When a 2D sheet of Ta4TiS10 is calculated with r2SCAN+SOC, the density of states within about 0.2 eV of the Fermi level is 0.578 states/eV per atom.

When BiSbO2Te2 [Cmmm] (at 1.5 GPa) is calculated with r2SCAN meta-GGA, the density of states within about 0.2 eV of the Fermi level is 0.317 states/eV per atom.

When ZrGa2-type TiAl2 (+5.4% shear strain between [010] and [100]) is calculated with r2SCAN meta-GGA, the density of states within about 0.2 eV of the Fermi level is 0.393 states/eV per atom, the energy relative to the unstrained cell is 12.74 meV/atom and the shear stress is 4.867 GPa.

We ran DFT (PBEsol) on BiNbSe4 [P-6m2] and found that its density of states within about 0.2 eV of the Fermi level is 0.840 states/eV per atom.

When In2TeS [R-3m] is calculated with DFT-LDA, the density of states within about 0.2 eV of the Fermi level is 0.516 states/eV per atom and the mean Fermi velocity is 6.845 10⁵ m/s.

We ran DFT-LDA on ScBP2 [P-3m1] and found that its density of states within about 0.2 eV of the Fermi level is 0.274 states/eV per atom.

When Cu3Ag3Sn2 [P4mm] (-4.5% biaxial strain in the (001) plane) is calculated with r2SCAN meta-GGA, the density of states within about 0.2 eV of the Fermi level is 0.254 states/eV per atom and the mean in-plane stress, positive in tension is -2.211 GPa.

When GeSi3C4 [Pmm2] (-2% biaxial strain in the (001) plane) is calculated with r2SCAN+rVV10, the density of states within about 0.2 eV of the Fermi level is 0.181 states/eV per atom, the energy relative to the unstrained cell is 10.87 meV/atom and the mean in-plane stress, positive in tension is -7.969 GPa.

We ran rev-vdW-DF2 on Sn2GeSi7 [R3m] (+1.5% biaxial strain in the (0001) plane) and found that its density of states within about 0.2 eV of the Fermi level is 0.037 states/eV per atom, its energy relative to the unstrained cell is 5.078 meV/atom and its mean in-plane stress, positive in tension is 2.256 GPa.

When VNbC2 [P-6m2] (-3% biaxial strain in the (0001) plane) is calculated with DFT (PBEsol), the density of states within about 0.2 eV of the Fermi level is 0.579 states/eV per atom, the mean Fermi velocity is 3.532 10⁵ m/s, the energy relative to the unstrained cell is 28.98 meV/atom and the mean in-plane stress, positive in tension is -16.17 GPa.

We ran r2SCAN meta-GGA on TiCu [P-6m2] and found that its density of states within about 0.2 eV of the Fermi level is 1.095 states/eV per atom and its mean Fermi velocity is 2.872 10⁵ m/s.

When Au2In [P63/mmc] (at 10 GPa) is calculated with r2SCAN meta-GGA, the density of states within about 0.2 eV of the Fermi level is 0.213 states/eV per atom.